Calculations on BeHg₃S₄ in I4̄2m with r2SCAN yield a mh* (harmonic average over directions) of 0.239 m_0.